{"compound": "IrRh4", "space_group": "R-3m", "system": "(10-11) surface, 4.6 Å film", "method": "HSE06", "calculated band gap [eV]": 0.00}
{"compound": "PdV2S2Se4", "space_group": "C2/m", "system": "sheet, 2 layers thick", "method": "optPBE-vdW", "work function φ [eV]": 5.51}
{"compound": "VAl2Cl8", "space_group": "C2/c", "system": "neutral V interstitial, 44-atom cell", "method": "r2SCAN+D3(BJ)", "largest host-atom relaxation distance [Å]": 0.889}
{"compound": "NbW2Mo8", "space_group": "C2/m", "system": "(1 0 0) surface, t_film = 16.8 Å", "method": "BLYP", "work function φ [eV]": 3.26}
{"compound": "Y2MnPt3Al4", "space_group": "P-4m2", "system": "neutral vacant Al site (site 2 of 3), 30 atoms per supercell, pure elements as reference", "method": "MACE-MPA-0 (machine-learned potential)", "energy of formation [eV]": 2.19}
{"compound": "RuIr3", "space_group": "Pm-3m", "method": "PET-MAD-S 1.6 (machine-learned potential)", "ΔHf [eV per atom]": -0.02}
{"compound": "Mg5Pb3S4Se2Te2", "space_group": "I4mm", "method": "HSE06", "remark": "doubtful: it includes the strain energy of another functional's geometry", "ΔHf [eV per atom]": -0.88}
{"compound": "CaCu9Cd2", "space_group": "P4/mbm", "system": "(1 0 0) surface, t_film = 8.3 Å", "method": "r2SCAN", "DOS within ~0.2 eV of EF [states/eV per atom]": 0.336}